ZrBrClF (space group P21/m) | r2SCAN meta-GGA | least plasma energy over polarisations 0.08 eV | share of sunlight that a flat surface absorbs 69 % | plasmonic quality −ε1/ε2 at 633 nm 0.00 | reflectance at 633 nm 36 % | transmittance of daylight through a film 10 nm thick 98 %
NaSnF (space group P4/mmm) | r²SCAN+rVV10 | width of the hyperbolic range of photon energy 3.30 eV | chroma C* 1 | lightness L* 84 | redness a* 0.00 | yellowness b* -1 | least plasma energy over polarisations 2.05 eV
Cs1 Cu3 S2 (space group No. 164) | r2SCAN meta-GGA | electronic permittivity 5.01
Na2CdTe2 (space group Ibam) | r²SCAN+rVV10 | density 4.48 g/cm³ | cohesive energy 2.58 eV/atom